Simulation summary

## CoNiAgCu (space group Pmm2), Pd substituting for Ag, 1 in 8
r2SCAN+rVV10 results
near-Fermi-level density of states (DOS, window half-width ≈ 0.4 eV): 0.685 states/eV per atom
spin polarization near the Fermi level: -55.75 %
net spin magnetic moment per cell: 20.05 μB
highest spin moment of any atom: 2.071 μB

## BaZn$_{2}$Al (space group R3m), neutral aluminum-on-zinc antisite (site 1 of 2), 32-atom supercell
r2SCAN results
near-Fermi-level density of states (DOS, window half-width ≈ 0.4 eV): 0.596 states/eV per atom

## NbPdSi (space group Pnma)
rev-vdW-DF2 results
near-Fermi-level density of states (DOS, window half-width ≈ 0.4 eV): 0.569 states/eV per atom

## Nb$_{3}$Mo$_{5}$CN$_{7}$ (space group Pm), neutral niobium vacancy defect (site 1 of 3), 32-atom supercell
PBEsol results
near-Fermi-level density of states (DOS, window half-width ≈ 0.4 eV): 0.311 states/eV per atom

## Ti5Ge (space group C2/m), Ta substituting for Ti (site 1 of 3), 1 in 30
r2SCAN-L results
near-Fermi-level density of states (DOS, window half-width ≈ 0.4 eV): 1.224 states/eV per atom

## VPt$_{12}$Pd$_{3}$ (space group P4/mmm), iron-on-platinum substitution (site 2 of 5), x_Fe = 8.33%
HSE06 results
near-Fermi-level density of states (DOS, window half-width ≈ 0.4 eV): 0.521 states/eV per atom
spin polarization near the Fermi level: -15.95 %
net spin magnetic moment per cell: 10.71 μB
highest spin moment of any atom: 3.813 μB

## Ti$_{5}$Mo$_{3}$C$_{2}$N$_{2}$ (space group C2), neutral titanium vacancy defect (site 1 of 4), 36-atom supercell
HSEsol results
near-Fermi-level density of states (DOS, window half-width ≈ 0.4 eV): 0.360 states/eV per atom

## SrMg$_{5}$Y$_{4}$ (space group P4/mmm), hafnium-on-yttrium substitution (next to 8 Mg and 6 Y), site fraction 1/16
PBEsol results
near-Fermi-level density of states (DOS, window half-width ≈ 0.4 eV): 0.994 states/eV per atom

## MgLaPtGe$_{2}$ (space group I$\bar{4}$m2), neutral germanium vacancy defect, 25-atom supercell
vdW-DF3-opt2 results
near-Fermi-level density of states (DOS, window half-width ≈ 0.4 eV): 0.412 states/eV per atom

## fluorite-type PtAl$_{2}$, magnesium-on-aluminum substitution, site fraction 1/16
PBEsol results
near-Fermi-level density of states (DOS, window half-width ≈ 0.4 eV): 0.387 states/eV per atom

## Ba$_{3}$Nb$_{4}$O$_{12}$ (space group Im$\bar{3}$m), strontium-on-barium substitution, site fraction 1/6
BLYP results
remark: doubtful
near-Fermi-level density of states (DOS, window half-width ≈ 0.4 eV): 0.176 states/eV per atom

## Ta$_{5}$Ge (space group Cmmm)
r2SCAN results
near-Fermi-level density of states (DOS, window half-width ≈ 0.4 eV): 0.734 states/eV per atom